formula & system & method & remark & result \\
\hline
saddle point for N diffusing into stepped Ru(10-15) & N coverage 1.0 atoms/nm², between the most stable surface site and the most stable subsurface site up to 2.15 Å deep & rev-vdW-DF2 & - & lower of the two N vibrational frequencies perpendicular to the path (host atoms fixed) 524 1/cm; ν$_⊥$(N) (higher of two modes perpendicular to the path, fixed host) 767 1/cm \\
N in-diffusion saddle point at the (111)-oriented Pt surface & the weakest-bound atom of a 10.6 N atoms/nm² adlayer (5 per cell), others kept on the surface, between its most stable site within 2.15 Å below the surface and that 2.15–4.3 Å deep & rev-vdW-DF2 & - & lower of the two N vibrational frequencies perpendicular to the path (host atoms fixed) 426 1/cm; ν$_⊥$(N) (higher of two modes perpendicular to the path, fixed host) 548 1/cm \\
N(ads) on the (Al,Ir)-terminated (110) face of IrAl & N coverage 5.9 atoms/nm² (3 per cell), most weakly bound adatom at its most stable site, the rest staying adsorbed & rev-vdW-DF2 & the layer reconstructs the surface, and other reconstructions may be lower; metastable, as a structure with two adatoms bonded lies lower & wavenumber ν̃ of the lowest of three localised nitrogen vibrations in a static lattice 334 1/cm; middle of three vibrational eigenfrequencies with only the N atom free to move 418 1/cm; ν$_{max}$(N) (highest of 3 modes, fixed host) 550 1/cm \\